Computed values

Within DFT-r2SCAN, HfPt₂S₃Se₃ (P3m1) is found to have a hole mass (harmonic mean over directions) of 0.354 m_e.